Calculated properties

CsHg2TiI8 in P-1 by r²SCAN+U+rVV10 -> average partial charge on cesium by Bader partitioning 0.84 e, average partial charge on mercury by Bader partitioning 0.46 e, average partial charge on titanium by Bader partitioning 1.64 e, average partial charge on iodine by Bader partitioning -0.43 e
La2Pd4Ga3Sn in P-4m2 by r²SCAN -> average partial charge on lanthanum by Bader partitioning 1.61 e, average partial charge on palladium by Bader partitioning -0.95 e, average partial charge on gallium by Bader partitioning 0.16 e, average partial charge on tin by Bader partitioning 0.12 e